Within HSEsol, Sr2InNbO6 [P21/c] is found to have a ΔHf of -2.79 eV/atom.